DFT results

| compound | space group | system | method | result |
|---|---|---|---|---|
| As4 Cr3 Ni1 | P-3m1 | - | DFT (r2SCAN) | ρ 6.503 g/cm³; mean distance to the closest neighbouring atom 2.521 Å; unit-cell edge length a 3.661 Å; c-axis lattice parameter 11.31 Å; average distance from the As site to its 6 nearest neighbors 2.545 Å |
| MnMg2In | Fm-3m | - | DFT-PBE | ρ 4.510 g/cm³; mean distance to the closest neighbouring atom 2.967 Å; unit-cell edge length a 6.851 Å; average distance from the Mg site to its 8 nearest neighbors 2.967 Å |
| Ga1 In1 O6 Sc2 | P1 | P1 atomic arrangement with 57% mixed pairs | DFT-PBE | ρ 4.923 g/cm³; mean distance to the closest neighbouring atom 1.988 Å; unit-cell edge length a 6.047 Å; lattice constant b 6.408 Å; c-axis lattice parameter 7.253 Å |
| Al2 Co1 Ru1 | Fm-3m | - | DFT-PBE | ρ 7.028 g/cm³; mean distance to the closest neighbouring atom 2.542 Å; unit-cell edge length a 5.869 Å; average distance from the Ru site to its 8 nearest neighbors 2.542 Å |